Calculated properties

RhAs2 (rhodium diarsenide) (No. 14), negative charge carriers (e⁻) by HSE06+SOC => Seebeck coefficient at 300 K (doping 1e+18 per cm³) -590 μV/K, Seebeck coefficient at 300 K (doping 1e+19 per cm³) -396 μV/K, Seebeck coefficient at 300 K (doping 1e+20 per cm³) -224 μV/K, Seebeck coefficient at 300 K (doping 1e+21 per cm³) -104 μV/K
Bi2(SO4)3 (dibismuth trisulfate) (No. 15), negative charge carriers (e⁻) by HSE06+SOC (remark: The electrons are so heavy that they may hop rather than move in bands, which the calculation assumes) => Seebeck coefficient at 300 K (doping 1e+18 per cm³) -704 μV/K, Seebeck coefficient at 300 K (doping 1e+19 per cm³) -506 μV/K, Seebeck coefficient at 300 K (doping 1e+20 per cm³) -307 μV/K, Seebeck coefficient at 300 K (doping 1e+21 per cm³) -114 μV/K
silver arsenide (AgAs2) (No. 14), negative charge carriers (e⁻) by HSE06+SOC => Seebeck coefficient at 300 K (doping 1e+18 per cm³) -451 μV/K, Seebeck coefficient at 300 K (doping 1e+19 per cm³) -262 μV/K, Seebeck coefficient at 300 K (doping 1e+20 per cm³) -131 μV/K, Seebeck coefficient at 300 K (doping 1e+21 per cm³) -44 μV/K
lithium indium rhodium oxide (LiInRh4O8) (No. 216), negative charge carriers (e⁻) by HSE06+SOC => Seebeck coefficient at 300 K (doping 1e+18 per cm³) -509 μV/K, Seebeck coefficient at 300 K (doping 1e+19 per cm³) -313 μV/K, Seebeck coefficient at 300 K (doping 1e+20 per cm³) -136 μV/K, Seebeck coefficient at 300 K (doping 1e+21 per cm³) -36 μV/K
Na3As-type trirubidium antimonide, negative charge carriers (e⁻) by HSE06+SOC => Seebeck coefficient at 300 K (doping 1e+18 per cm³) -260 μV/K, Seebeck coefficient at 300 K (doping 1e+19 per cm³) -100 μV/K, Seebeck coefficient at 300 K (doping 1e+20 per cm³) -29 μV/K
Ru-V-Ga compound Ru2VGa (No. 225), p-type transport by HSE06+SOC => Seebeck coefficient at 300 K (doping 1e+18 per cm³) -28 μV/K, Seebeck coefficient at 300 K (doping 1e+19 per cm³) 4 μV/K, Seebeck coefficient at 300 K (doping 1e+20 per cm³) 79 μV/K, Seebeck coefficient at 300 K (doping 1e+21 per cm³) 25 μV/K
Ba3Ge2N2 (P21/m), electrons by HSE06+SOC => Seebeck coefficient at 300 K (doping 1e+18 per cm³) -4 μV/K, Seebeck coefficient at 300 K (doping 1e+19 per cm³) -4 μV/K, Seebeck coefficient at 300 K (doping 1e+20 per cm³) -4 μV/K, Seebeck coefficient at 300 K (doping 1e+21 per cm³) -3 μV/K
yttrium scandium indium oxide (YScIn2O6) (No. 146), negative charge carriers (e⁻) by r2SCAN+SOC => Seebeck coefficient at 300 K (doping 1e+18 per cm³) -375 μV/K, Seebeck coefficient at 300 K (doping 1e+19 per cm³) -187 μV/K, Seebeck coefficient at 300 K (doping 1e+20 per cm³) -56 μV/K
CuIn3P2Te2 (No. 115), p-type transport by r2SCAN+SOC (remark: The undoped crystal's own electrons and holes change the coefficient by 10 μV/K or more up to 10¹⁹ per cm³ at 600 K and up to 10¹⁹ at 900 K, and the second set's often at heavier doping and lower temperature too. Those values, of which some even have their sign reversed, hang on the gap, and on giving electrons and holes the same relaxation time. r2SCAN usually makes a gap too narrow. HSE06 gives these bands a gap of 0.66 eV) => Seebeck coefficient at 300 K (doping 1e+18 per cm³) 366 μV/K, Seebeck coefficient at 300 K (doping 1e+19 per cm³) 208 μV/K, Seebeck coefficient at 300 K (doping 1e+20 per cm³) 118 μV/K, Seebeck coefficient at 300 K (doping 1e+21 per cm³) 51 μV/K
Cs2Al2O(AsO4)2 (P-1), holes by r2SCAN+SOC (remark: The holes are so heavy that they may hop rather than move in bands, which the calculation assumes) => Seebeck coefficient at 300 K (doping 1e+18 per cm³) 776 μV/K, Seebeck coefficient at 300 K (doping 1e+19 per cm³) 577 μV/K, Seebeck coefficient at 300 K (doping 1e+20 per cm³) 379 μV/K, Seebeck coefficient at 300 K (doping 1e+21 per cm³) 180 μV/K
alpha-Ga4GeO8, p-type transport by r2SCAN+SOC (remark: The holes are so heavy that they may hop rather than move in bands, which the calculation assumes) => Seebeck coefficient at 300 K (doping 1e+18 per cm³) 715 μV/K, Seebeck coefficient at 300 K (doping 1e+19 per cm³) 517 μV/K, Seebeck coefficient at 300 K (doping 1e+20 per cm³) 320 μV/K, Seebeck coefficient at 300 K (doping 1e+21 per cm³) 128 μV/K
ZnBeGe2N4 (No. 82), p-type transport by HSE06+SOC => Seebeck coefficient at 300 K (doping 1e+18 per cm³) 592 μV/K, Seebeck coefficient at 300 K (doping 1e+19 per cm³) 395 μV/K, Seebeck coefficient at 300 K (doping 1e+20 per cm³) 207 μV/K, Seebeck coefficient at 300 K (doping 1e+21 per cm³) 86 μV/K